DFT results

crystal	system	theory	remark	log10 of an upper bound on the high-pressure rate constant in s⁻¹ at 200 °C	log10 of an upper bound on the high-pressure rate constant in s⁻¹ at 300 °C	log10 of an upper bound on the high-pressure rate constant in s⁻¹ at 400 °C
gas-phase reaction WCl5(OMe2) → WCl5 + Me2O	-	a collision-limit estimate on ωB97M-V//PBE0-D3(BJ)	not checked against measurements; spin-orbit coupling is treated only roughly	9.3	10.7	11.7
gas-phase reaction [ZnMeCl]2 → 2 ZnMeCl	-	a collision-limit estimate on ωB97M(2)//PBE0-D3(BJ)	not checked against measurements	8.9	10.2	11.0
gas-phase reaction PH2F → PH2 + F	-	a collision-limit estimate on r²SCAN-D4//PBE0-D3(BJ)	not checked against measurements	-32.9	-24.2	-18.1
the gas-phase reaction Ni(iPrCp)2 → Ni(iPrCp) + iPrCp	-	a collision-limit estimate on r²SCAN-D4//PBE0-D3(BJ)	not checked against measurements	-20.4	-13.1	-8.1
gas-phase reaction SnMe2(OH)2 → SnMe(OH)2 + Me	-	a collision-limit estimate on CCSD(T)//PBE0-D3(BJ)	not checked against measurements	-13.5	-7.9	-4.0
gas-phase reaction In(iBu)Cl2 → InCl2 + iBu	-	a collision-limit estimate on ωB97M(2)//PBE0-D3(BJ)	not checked against measurements	-9.1	-4.0	-0.4
gas-phase reaction Nb(NtBu)H3 → Nb(NtBu)H2 + H	-	a collision-limit estimate on PBE0-D3(BJ)	not checked against measurements	-14.5	-8.9	-5.0
gas-phase reaction GaCl2(OiPr) → GaCl(OiPr) + Cl	-	a collision-limit estimate on ωB97M-V//PBE0-D3(BJ)	not checked against measurements	-28.5	-20.6	-15.1
gas-phase reaction Mo(CO)5(OH2) → Mo(CO)4(OH2) + CO	-	a collision-limit estimate on PBE0-D3(BJ)	not checked against measurements	1.0	3.9	5.9
gas-phase reaction AsMe2(OMe) → AsMe2 + OMe	-	a collision-limit estimate on PBE0-D3(BJ)	not checked against measurements	-12.5	-7.1	-3.4
gas-phase reaction AlI3 → AlI2 + I	-	a collision-limit estimate on r²SCAN-D4//PBE0-D3(BJ)	not checked against measurements	-17.0	-11.1	-6.9
gas-phase reaction HfCp2(OH)2 → HfCp2(OH) + OH	-	a collision-limit estimate on CCSD(T)//PBE0-D3(BJ)	not checked against measurements	-33.3	-24.3	-17.9
gas-phase reaction Si(vinyl)Cl3 → SiCl3 + vinyl	-	a collision-limit estimate on PBE0-D3(BJ)	not checked against measurements	-25.2	-17.5	-12.0
gas-phase reaction BMe2(Me-amd) → BMe(Me-amd) + Me	Me-amd: N,N'-dimethylacetamidinato	a collision-limit estimate on r²SCAN-D4//PBE0-D3(BJ)	not checked against measurements	-15.3	-9.4	-5.2
the gas-phase reaction [Zn(NCO)2]2 → 2 Zn(NCO)2	-	a collision-limit estimate on r²SCAN-D4//PBE0-D3(BJ)	not checked against measurements	5.7	8.0	9.6
gas-phase reaction InPhCl2 → InCl2 + Ph	-	a collision-limit estimate on r²SCAN-D4//PBE0-D3(BJ)	not checked against measurements	-10.5	-5.3	-1.6
the gas-phase reaction Si(CH2Ph)(OMe)3 → Si(OMe)3 + CH2Ph	-	a collision-limit estimate on ωB97M-V//PBE0-D3(BJ)	not checked against measurements	-20.2	-13.1	-8.1
gas-phase reaction FeF → Fe + F	-	a collision-limit estimate on PBE0-D3(BJ)	not checked against measurements; a ground state's spin is unsure	-36.1	-27.1	-20.8
gas-phase reaction SiBr(OMe)3 → Si(OMe)3 + Br	-	a collision-limit estimate on r²SCAN-D4//PBE0-D3(BJ)	not checked against measurements	-28.7	-20.7	-15.1
gas-phase reaction Ti(SiMe3)Cl3 → TiCl3 + SiMe3	-	a collision-limit estimate on ωB97M-V//PBE0-D3(BJ)	not checked against measurements	-0.7	2.8	5.2
gas-phase reaction Rh(allyl)(CO)2 → Rh(CO)2 + allyl	-	a collision-limit estimate on PBE0-D3(BJ)	not checked against measurements	-14.3	-8.3	-4.1
gas-phase reaction HfCl3(NHMe) → HfCl3 + NHMe	-	a collision-limit estimate on ωB97M-V//PBE0-D3(BJ)	not checked against measurements	-27.7	-19.6	-14.0
gas-phase reaction Sn(NMe2) → Sn + NMe2	-	a collision-limit estimate on ωB97M(2)//PBE0-D3(BJ)	not checked against measurements; spin-orbit coupling is treated only roughly	-10.2	-5.7	-2.4
the gas-phase reaction AlMeCl2(PMe3) → AlMeCl2 + PMe3	-	a collision-limit estimate on ωB97M(2)//PBE0-D3(BJ)	not checked against measurements	4.7	7.1	8.7